| Compound | Symmetry | Case | Method | Result |
|---|---|---|---|---|
| tetragonal beryllium zinc tin nitride (BeZnSn₂N₄) | No. 82 | on the lattice of BeZnGe2N4 | HSE06 | calculated smallest direct gap 2.260 eV |
| rhombohedral Zn₂HfSiO₆ | No. 146 | - | LDA | calculated smallest direct gap 3.440 eV |
| Mo7Ir | I4/mmm | - | PBEsol | bulk modulus 288 GPa |
| monoclinic Bi₂InSbTe₆ | No. 8 | - | B3LYP | calculated band gap 1.02 eV |
| monoclinic YCuSnSe₂S | No. 9 | - | BEEF-vdW | formation energy -1.03 eV/atom |
| monoclinic potassium silver thorium sulfide (K₂Ag₂ThS₄) | No. 12 | - | HSE06 | lowest optical phonon at the zone centre (negative if imaginary) 57.52 cm⁻¹ |
| tetragonal hafnium zinc silicide (HfZn₂Si) | No. 123 | - | r²SCAN+D3(BJ)-ATM | density of states within about 0.2 eV of the Fermi level 0.275 states/eV per atom; mean Fermi velocity 8.110 10⁵ m/s; Drude plasma energy (mean over directions) 6.224 eV; Drude plasma energy (in the basal plane) 6.555 eV; Drude plasma energy (along c) 5.501 eV; resistivity times mean free path, ρλ (mean over directions) 12.89 10⁻¹⁶ Ω m² |
| AuSiAs | R3m | -1.5% uniaxial strain along [11-20] | PBEsol | energy relative to the unstrained cell 1.518 meV/atom; uniaxial stress, positive in tension -1.482 GPa |